Simulation summary

compound & theory & remark & Co-C distance in the transition state (breaking bond) [Å] & magnitude of the transition state's imaginary frequency (rigid slab) [cm-1] & net Bader charge on the adsorbate in the transition state [e] & zero-point correction to the forward barrier [eV] \\
\hline
the reaction Co(CO)* → Co* + CO* on Si-terminated CoSi2(111) & rev-vdW-DF2 & the barrier may be too low, as DFT didn't follow the whole path & 4.01 & 20 & -0.82 & -0.03 \\